Calculated properties

Formula  Symmetry  Case  Method  Result
rocksalt lutetium monosulfide  Fm-3m  point defect Cl_S, doped with 25% chlorine  HISS  D(E) averaged from about 0.4 eV below to about 0.4 eV above E_F 0.330 states/eV per atom
Be4FeSi  F-43m  Re substituting for Fe, 1 in 8  HSE06  energy of substitution -0.75 eV